## rocksalt thallium iodide
HSE06 results
calculated band gap: 2.59 eV
experiment: TlI (Cmcm): band gap 2.79 eV

## AuBa2Pd (P2_1/m, #11)
r2SCAN results
density: 7.44 g/cm³
energy above competing phases: 15 meV/atom
cohesive energy: 3.57 eV/atom